First-principles data

Within DFT-r2SCAN, CoPt2W (space group Ama2) is found to have a density of 18.42 g/cm³, a mean nearest-neighbour (NN) spacing of 2.615 angstrom, an a-axis lattice constant of 4.455 angstrom, a b-axis lattice constant of 9.377 angstrom, a c-axis length of 5.463 angstrom and a mean nearest-neighbour (NN) distance of platinum for a coordination number of 12 of 2.733 angstrom.
Within DFT-r2SCAN, AlAuS2 (space group P3m1) (remark: doubtful) is found to have an electron effective mass m* of 0.20 m₀.